PBEsol predicts that Pd2Au3Cu2Si3 (P2/m) has a calculated band gap of 0.00 eV.